DFT results

r²SCAN gives HfMoGe (space group P31m) a lattice parameter a of 7.137 Å and a c lattice constant of 3.486 Å.
r²SCAN gives a molybdenum dopant on a vanadium site (site 2 of 4) in monoclinic V4Ta3HfC8 (space group No. 6) (1-in-8 replacement) a lattice parameter a of 5.357 Å, a lattice constant b of 3.083 Å, a c lattice constant of 10.15 Å, a doped-site bond distance d_avg, averaged over the 6 nearest neighbours of 2.179 Å and a relative change in mean atomic volume of 0.871 %.
r²SCAN gives a silicon dopant on a copper site in orthorhombic Cu2GeS3 (space group No. 44) (1-in-10 replacement) a lattice parameter a of 4.028 Å, a lattice constant b of 11.06 Å, a c lattice constant of 5.092 Å, a doped-site bond distance d_avg, averaged over the 4 nearest neighbours of 2.167 Å and a relative change in mean atomic volume of 3.293 %.
r²SCAN gives monoclinic PdPtTe4 (space group No. 12) a lattice parameter a of 22.54 Å, a lattice constant b of 4.057 Å, a c lattice constant of 7.035 Å, a theoretical density of 8.816 g cm⁻³, an average nearest-neighbor distance ⟨d_NN⟩ of 2.706 Å and a conventional unit-cell parameter β of 108.0 degrees.
r²SCAN predicts that a cadmium dopant on an antimony site in a sheet of ScSbSe3 (1-in-4 replacement) has a lattice parameter a of 3.918 Å, a lattice constant b of 6.990 Å, a vertical distance between the top and bottom atoms of 6.543 Å, a doped-site bond distance d_avg, averaged over the 3 nearest neighbours of 2.590 Å and a relative change in area per atom of -0.438 %.
r²SCAN gives a bismuth dopant on a tin site in a sheet of SnZrHfS6 (1-in-4 replacement) a lattice parameter a of 6.408 Å, a vertical distance between the top and bottom atoms of 2.945 Å, a doped-site bond distance d_avg, averaged over the 6 nearest neighbours of 2.707 Å and a relative change in area per atom of 1.072 %.
r²SCAN predicts that tetragonal Al2InBN4 (space group No. 111) has a lattice parameter a of 4.380 Å and a c lattice constant of 4.273 Å.
PBEsol predicts that monoclinic NiCo7SiGe3 (space group No. 6) has a lattice parameter a of 4.923 Å, a lattice constant b of 3.741 Å and a c lattice constant of 7.112 Å.
r²SCAN gives monoclinic Co8MoNb2Ta (space group No. 8) a lattice parameter a of 8.261 Å, a lattice constant b of 4.769 Å and a c lattice constant of 8.271 Å.
r²SCAN predicts that monoclinic PdPt7Ge2Si6 (space group No. 6) has a lattice parameter a of 5.658 Å, a lattice constant b of 3.611 Å and a c lattice constant of 12.05 Å.
r²SCAN predicts that an aluminum dopant on a zinc site in monoclinic ZnCaSb2 (space group No. 12) (1-in-8 replacement) has a lattice parameter a of 6.142 Å, a lattice constant b of 6.141 Å, a c lattice constant of 11.46 Å, a doped-site bond distance d_avg, averaged over the 8 nearest neighbours of 2.931 Å and a relative change in mean atomic volume of 0.630 %.
r²SCAN gives tetragonal Al2ZnAg9 (space group No. 123) (remark: doubtful: the k-mesh, or the interpolation on it, may be too coarse) a lattice parameter a of 4.095 Å and a c lattice constant of 11.88 Å.
PBEsol predicts that a gold dopant on a copper site (next to 8 Al) in monoclinic Al7Cu2NiPt2 (space group No. 8) (12.5% Au-doped) (remark: doubtful: differences from other cells or methods may come from unequal k-meshes, smearings or other settings) has a lattice parameter a of 7.082 Å, a lattice constant b of 4.086 Å and a c lattice constant of 13.57 Å.
r²SCAN predicts that hexagonal Ti4SiC2S (space group No. 187) has a lattice parameter a of 3.128 Å and a c lattice constant of 11.98 Å.
r²SCAN gives an yttrium dopant on a strontium site in tetragonal Pd7ScSr2P3 (space group No. 119) (1-in-4 replacement) a lattice parameter a of 4.137 Å, a c lattice constant of 26.79 Å, a doped-site bond distance d_avg, averaged over the 15 nearest neighbours of 3.167 Å and a relative change in mean atomic volume of -1.313 %.
r²SCAN gives Sc2RuPd (space group P4/mmm) a lattice parameter a of 3.261 Å, a c lattice constant of 6.418 Å, a theoretical density of 7.237 g cm⁻³, an average nearest-neighbor distance ⟨d_NN⟩ of 2.788 Å and an average distance between Ru and its 8 nearest neighbours of 2.767 Å.